Calculated properties

| Formula | Case | Functional | Remark | log10 of the W(110)/SiO2 uptake rate ratio at 150 °C | log10 of the W(110)/SiO2 uptake rate ratio at 250 °C | log10 of the W(110)/SiO2 uptake rate ratio at 350 °C |
|---|---|---|---|---|---|---|
| clean tungsten (110) versus OH-terminated amorphous SiO2 (4.1 OH/nm²) | initial uptake of HfCl4 after the inhibitor butyl(dimethylamino)dimethylsilane (100 Pa; a layer with a one-molecule gap in each cell wherever it stays), precursor pressure at the surface 10 Pa | transition-state theory on rev-vdW-DF2//r2SCAN+rVV10 (no better than guessing on published processes) | this method missed its lab check on sticking probabilities; first steps on ideal surfaces, not a film's selectivity; one patch of a glass that a learned potential made; the slab has a lower form; this approach missed its lab check on selectivity; uptake on SiO2 may be too high; uptake on W(110) is rough | -0.2 | -0.1 | 0.0 |